Within r2SCAN+rVV10, TiBr2Cl4 (P1, No. 1) is found to have a density of 2.67 g/cm³, an energy above competing phases of 32 meV/atom and a cohesive energy of 3.19 eV/atom.

Within r2SCAN+rVV10, HfLu2Se4 (Cmmm, No. 65) is found to have a density of 8.43 g/cm³, an energy above competing phases of 89 meV/atom, a cohesive energy of 5.61 eV/atom and a states at Fermi level of 0.42 per eV per atom.

CaBaSi (Pnma, No. 62) was studied in r2SCAN, where its density equals 3.44 g/cm³, its energy above competing phases equals -39 meV/atom and its cohesive energy equals 3.46 eV/atom.

ScTiNCl2 (P3m1) was studied in r2SCAN+rVV10, where its density equals 3.69 g/cm³, its energy above competing phases equals 100 meV/atom, its cohesive energy equals 5.44 eV/atom and its states at Fermi level equals 0.19 per eV per atom.

Within r2SCAN, Co2KAs2 (I4/mmm, No. 139) is found to have a density of 5.33 g/cm³, an energy above competing phases of -53 meV/atom, a cohesive energy of 3.58 eV/atom and a states at Fermi level of 0.36 per eV per atom.

Within PBE, Heusler InCu2Ce is found to have a density of 8.22 g/cm³, an energy above competing phases of 3 meV/atom, a cohesive energy of 3.68 eV/atom and a states at Fermi level of 1.26 per eV per atom.

Tl3CdTb2 (P3m1, No. 156) was studied in r2SCAN, where its density equals 11.05 g/cm³, its energy above competing phases equals 59 meV/atom and its states at Fermi level equals 0.46 per eV per atom.

Within r2SCAN+rVV10, PtYAs (P63/mmc, No. 194) is found to have a density of 9.96 g/cm³, an energy above competing phases of -21 meV/atom, a cohesive energy of 5.89 eV/atom and a states at Fermi level of 0.224 per eV per atom.

In experiments on FeTe2 (Pnnm), the density is 8.094 g/cm³ (frohbergite, X-ray) and the cohesive energy is 3.02 eV per atom (atomization enthalpy at 298 K, from formation enthalpy). marcasite iron ditelluride (Pnnm, No. 58) was studied in r2SCAN, where its density equals 8.13 g/cm³, its energy above competing phases equals 25 meV/atom and its cohesive energy equals 3.13 eV/atom.

Within PBE, SnPd2Ca (Fm-3m, No. 225) is found to have a density of 7.90 g/cm³, an energy above competing phases of 38 meV/atom, a cohesive energy of 3.82 eV/atom and a states at Fermi level of 0.48 per eV per atom.

Experiment gives CaHBr (P4/nmm) a density of 3.38 g/cm³ (PbClF type, 298 K). Within r2SCAN, CaHBr (calcium hydride bromide) (P4/nmm, No. 129) is found to have a density of 3.32 g/cm³, an energy above competing phases of -36 meV/atom and a cohesive energy of 3.45 eV/atom.

Within r2SCAN+rVV10, Br2ClF (P21/m, No. 11) is found to have a density of 3.52 g/cm³, an energy above competing phases of 73 meV/atom and a cohesive energy of 1.61 eV/atom.

When BiSI (Pnma) is measured, the density is 6.87 g/cm³ (298 K, X-ray). Within r2SCAN+rVV10, demicheleite-(I) (BiSI) (Pnma) is found to have a density of 6.60 g/cm³, an energy above competing phases of -21 meV/atom and a cohesive energy of 2.86 eV/atom.

SnCaN2 (P63/mmc, No. 194) was studied in r2SCAN, where its density equals 5.93 g/cm³, its energy above competing phases equals 48 meV/atom and its cohesive energy equals 4.29 eV/atom.

HgCd3Te4 (I-42m) was studied in r2SCAN, where its density equals 6.59 g/cm³, its energy above competing phases equals 141 meV/atom and its cohesive energy equals 1.93 eV/atom.

ordered Na0.5Li0.5O (P63/mmc, No. 194) was studied in r2SCAN, where its density equals 2.56 g/cm³, its energy above competing phases equals -28 meV/atom and its cohesive energy equals 3.48 eV/atom.